Calculated properties

| Compound | Space group | System | Functional | Remark | Result |
|---|---|---|---|---|---|
| gas-phase dissociative ionization e⁻ + Ta(vinyl)Cl4 → Ta(vinyl)Cl3 + Cl⁺ + 2 e⁻ | - | - | B2GP-PLYP-D3(BJ)//ωB97X-D3(BJ) | not checked against measurements | thermochemical threshold Eth(0 K) 16.77 eV |
| polar orthorhombic (Pca21) HfO2 with In on 6.25% of the cation sites and Ta on 6.25% of the cation sites | - | σ = 0, Hf28In2Ta2O64 SQS (one configuration), monodomain, direction 1 = longest axis, direction 3 = +P defined from the fluorite structure | DFT-HSE06 | not checked against measurements | piezoelectric stress constant e33 -1.37 C/m²; piezoelectric stress constant e31 -2.23 C/m²; piezoelectric stress constant e32 -1.44 C/m²; piezoelectric stress constant e15 -0.35 C/m²; piezoelectric stress constant e24 0.53 C/m² |
| single Ru_Si defect 5.3 Å beneath the Si-terminated ZrSi2(021) surface | - | axes c < a < b, Ru relaxes off the site | RPBE on rescaled rev-vdW-DF2 geometries | the same calculation in rev-vdW-DF2 missed its lab check on pure metals | ΔE_sub (Ru from Ru(s), Si to Si(s)) 0.88 eV |
| aqueous cleavage of the Si-H bond of Si(SiH3)(CH3)(OH)-H (a cluster model of silicon with carbon) by OH⁻ | - | associative attack at 1 molar etchant, with 3 more water molecules included explicitly | r2SCAN-D4/SMD//B3LYP-D4 | this method missed its lab check; the change with temperature is unreliable | log10 k (Eyring, per bond, k in s⁻¹, 80 °C, 1 M etchant) 4.6 |
| elementary step SiI3N(C(CH3)(NCH(CH3)2))(CH(CH3)2)* → SiI2N(C(CH3)(NCH(CH3)2))(CH(CH3)2)* + I* over NiSi2(111) with Si termination | - | - | optB88-vdW//rev-vdW-DF2 | not checked against measurements; a lower, chelated state may have been missed | reaction energy relative to isolated adsorbed species, without coadsorbate interactions -1.55 eV |
| amorphous Al2O3 with 7.2 OH per nm² | - | surface Al atom (bonded to 5 O, and to F of the adsorbate; 1.9 Å below the adsorbate-free surface's top heavy atom) beside intact adsorbed XeF2, coverage 0.90 per nm² | r2SCAN ΔSCF on r2SCAN+rVV10 geometries | its lab check passed, but had no case like this; one small patch, and a learned potential made the glass; the surface is metastable, as it has a lower form; at best metastable, as a reacted form is lower | Al 2p3/2 core-level shift with respect to the substrate line 0.88 eV; Al 2p3/2 BE shift from the substrate line (initial-state part only) 0.71 eV; final-state component of the Al 2p3/2 CLS (referenced to the substrate line) 0.17 eV |
| gaseous TaCl3I | - | name: trichloroiodotantalum | CCSD(T)//ωB97X-D3(BJ) | not checked against measurements; probably a little low, as the bonds to iodine come out too short | vertical electron affinity EA_v 1.68 eV; VDE of the anion 2.25 eV |
| CHCCHCHCHO adsorbate on Mo(110) | - | - | optB88-vdW//rev-vdW-DF2 | the same calculation in rev-vdW-DF2 missed its lab check | adsorption energy E_ads (negative = bound) -5.96 eV; formation energy taking CH4(g), H2O(g) and H2(g) as reference states 2.98 eV |
| La + Ta system (two neutral atoms in free space) | - | spin-polarized (unrestricted), lowest state found | scalar-relativistic r2SCAN | - | twice the total spin projection (2S_z) at 0.9 Å 0.00; twice the total spin projection (2S_z) at 1 Å 0.00; twice the total spin projection (2S_z) at 1.1 Å 0.00; twice the total spin projection (2S_z) at 1.2 Å 2; twice the total spin projection (2S_z) at 1.3 Å 2; twice the total spin projection (2S_z) at 1.4 Å 2 |
| amorphous mixed oxide of indium, gallium and zinc in the atomic proportions 4:1:1 | - | H atom (neighbours In at 1.81 Å (which has 4 O), In at 2.02 Å (5 O), In at 2.40 Å (5 O); nearest O at 2.42 and 2.56 Å) at interstitial H (charge -1; as H on metal; nearest metals In at 1.8 Å, In at 2.0 Å, In at 2.4 Å, In at 3.2 Å and In at 3.6 Å) | LAK on r2SCAN geometries | such values missed their lab check, which had only other elements; a learned potential made the glass; the structure isn't a minimum in HSE06; usually not the lowest form at this charge; includes a lasting rearrangement of the glass | ²H QCC (C_Q) 0.067 MHz; quadrupolar asymmetry 0.32 |
| the gas-phase dissociative ionization e⁻ + NiMe → Ni + CH3⁺ + 2 e⁻ | - | - | r2SCAN-D4//ωB97X-D3(BJ) | not checked against measurements; the double hybrid and the other functionals disagree; an electronic state is unsure | thermochemical threshold Eth(0 K) 12.56 eV |
| the aqueous equilibrium [Cr(H2O)6]³⁺ + C6H4N3⁻ ⇌ [Cr(C6H5N3)(OH)(H2O)4]²⁺ + H2O | - | ligand, in any protonation state: benzotriazole | PBE0-D3(BJ)/SMD//B3LYP-D4 with 12 explicit outer waters | the same calculation in ωB97M-V/SMD missed its lab check; the method's mean absolute error on like measurements is 2.2 log units | log10 of the stability constant at 25 °C 5.6 |
| MoO2(NH)Cl* dissociation to MoO2(NH)* and Cl* on the Mo/N termination of β-Mo2N(001) | - | - | harmonic transition-state theory on r2SCAN+rVV10//rev-vdW-DF2 | the same calculation in rev-vdW-DF2 missed its lab check on barriers; the program warned about an electronic state | log10(kf/s⁻¹) at 200 °C 10.8; log10(kf/s⁻¹) at 300 °C 11.2; log10(kf/s⁻¹) at 400 °C 11.4; log10 of the reverse rate constant in s⁻¹ at 300 °C, per site at unit coverages 11.9 |
| rutile GeO2 | P42/mnm | F on O's site next to a vacancy of Ge, charge -2, spin 1/2, about Cs symmetry | DD-PBE0 on HSE06 geometries | - | combined contribution of all fluorine atoms to the net spin magnetisation 0.00 electrons; combined contribution of all germanium atoms to the net spin magnetisation -0.02 electrons; combined contribution of all oxygen atoms to the net spin magnetisation 1.02 electrons |
| (101) surface of α-cristobalite SiO2 with a single-silanol density of 4.9 nm⁻² | - | etch step (*O)2HfF2 + HF(g) → (*O)HfF3 + *OH (HF breaking the Hf-O back bond; once the site has reacted with 1 HF; Hf in place of the reacting Si atom; the site also has a dative bond to *OH), computational cell spanning 1.63 nm² in the surface plane | HSE06-D3(BJ)//r2SCAN+rVV10 | - | calculated energy gap Eg of the thin slab with its surface states prior to the reaction 7.62 eV; slab valence band maximum (VBM) including surface states, relative to vacuum, before reaction -9.23 eV; LUMO level of the slab before the etch step (E_vac = 0) -1.62 eV; calculated bandgap of the thin slab with surface states in the adsorbed-product configuration 7.57 eV |
| cleavage of the Zr–O bond by HCl in water for the ZrF3-OZr(OH)3 cluster model of ZrO2 | - | 1 M pre-complexed etchant, +3 explicit H2O, new metal-ligand bond forms first | ωB97M-V/C-PCM//B3LYP-D4 | this method missed its lab check; the change with temperature is unreliable; the metal has fewer neighbors than in many solids, so may react far more easily than its film; the metal may hold too few waters; ωB97M-V's barriers on metals are below measured ones; forms with a further bridge, which can be much lower, were left out | log₁₀(k_TST/s⁻¹) per bond (80 °C, [preassociated etchant] = 1 M) 0.3 |